Simulation summary

| Compound | Space group | System | Method | Mean bond length at the Pd site for 12-fold coordination [Å] | Mean bond length at the Cu site for 12-fold coordination [Å] |
|---|---|---|---|---|---|
| AuCuPd | #10 | 1 + 1 superlattice | DFT-PBEsol | 2.750 | 2.735 |